r2SCAN meta-GGA run on LiTi2Mn2Al [C2/m] finished: density = 4.28 g/cm^3, cohesive energy Ec = 3.55 eV per atom, D(EF) = 0.717 per eV per atom
r2SCAN meta-GGA run on Li9Ti10Ni10Al11 [P-4m2] finished: density = 4.57 g/cm^3, energy relative to the most stable decomposition products = 26 meV per atom, cohesive energy Ec = 4.14 eV per atom, D(EF) = 0.20 per eV per atom
r2SCAN meta-GGA run on Cu2Sb-type Fe2As finished: density = 7.93 g/cm^3, cohesive energy Ec = 3.99 eV per atom
r2SCAN+rVV10 run on MgFe2Se4 [I-4, No. 82] finished: density = 4.36 g/cm^3, cohesive energy Ec = 3.82 eV per atom
r2SCAN meta-GGA run on PaScOs2 [Fm-3m, No. 225] finished: density = 14.56 g/cm^3, cohesive energy Ec = 7.03 eV per atom, D(EF) = 0.77 per eV per atom
DFT (PBE) run on GdNiSi [P-6m2, No. 187] finished: density = 7.22 g/cm^3, energy relative to the most stable decomposition products = 27 meV per atom, cohesive energy Ec = 5.09 eV per atom, D(EF) = 0.97 per eV per atom
r2SCAN meta-GGA run on YPdGe2 [Cmcm, No. 63] finished: density = 7.30 g/cm^3, energy relative to the most stable decomposition products = 42 meV per atom, cohesive energy Ec = 4.75 eV per atom, D(EF) = 0.29 per eV per atom
r2SCAN meta-GGA run on YPd3B [Pm-3m, No. 221] finished: density = 8.81 g/cm^3, cohesive energy Ec = 5.15 eV per atom, D(EF) = 0.47 per eV per atom
DFT (PBE) run on CrMoF6 [Fm-3m, No. 225] finished: density = 3.49 g/cm^3, cohesive energy Ec = 4.60 eV per atom
r2SCAN meta-GGA run on TlAuCl2 [Pa-3], no spin finished: density = 6.35 g/cm^3, cohesive energy Ec = 2.79 eV per atom
r2SCAN meta-GGA run on Mn6Ir2Au2Al [I4/mmm, No. 139] finished: density = 11.71 g/cm^3, energy relative to the most stable decomposition products = 59 meV per atom, cohesive energy Ec = 4.44 eV per atom, D(EF) = 0.23 per eV per atom
r2SCAN meta-GGA run on Li2Sn [P6/mmm, No. 191] finished: density = 3.93 g/cm^3, energy relative to the most stable decomposition products = 20 meV per atom, cohesive energy Ec = 2.53 eV per atom, D(EF) = 0.22 per eV per atom